DFT results

[DFT-HSE06] Sc6Mg2N (space group Fm-3m) (remark: doubtful: it includes the strain energy of another functional's geometry): formation energy = -0.5 eV per atom
[Tersoff (force field)] 15R-SiC (space group R3m), +1.6% biaxial strain in the (11-20) plane, other dimensions held (remark: without LO-TO splitting): highest zone-center phonon = 969 cm⁻¹; vs expt.: unstrained SiC (15R, R3m): highest zone-centre phonon = 965 cm⁻¹ (Raman)
[DFT-r2SCAN] ZrHfBa2Si2O10 (space group P-1) (remark: doubtful: the cell is unstable against strain in DFT): bulk modulus = 82 GPa
[DFT (LDA)] VTaO5 (space group P-1) (remark: doubtful: it includes the strain energy of another functional's geometry): formation energy = -2.9 eV per atom
[DFT-r2SCAN] Al6N5P (space group P31m), (0001) in-plane biaxial strain of -1.2%: lowest optical phonon at the zone centre (negative if imaginary) = 208.7 cm⁻¹, mean lattice thermal conductivity at 300 K = 90.45 W/(m K), lattice thermal conductivity across the c axis at 300 K = 88.54 W/(m K), lattice thermal conductivity along the c axis at 300 K = 94.28 W/(m K), mean lattice thermal conductivity at 300 K with a single isotope of each element = 90.49 W/(m K)
[DFT-HSE06] Mn2Mg2SiGe (space group Imma) (remark: not the ground state): density of states within about 0.4 eV of the Fermi level = 0.276 states/eV per atom, spin polarisation near the Fermi level = -16.77 %, highest zone-centre vibration of the computed cell = 314.8 cm⁻¹, largest spin moment on one atom = 4.191 μB, energy of mixing from MgMnSi and MgMnGe in the P4/nmm structure = 1.319 meV/atom
[DFT-r2SCAN] Mg3Sr2O5 (space group Immm), +0.8% [001] uniaxial strain: longest distance from Sr to its first shell of neighbours = 2.739 Å, mean transverse strain = -0.205 %
[DFT-PBEsol] AgCu7O4 (space group C2/m): highest zone-centre vibration of the computed cell = 689.6 cm⁻¹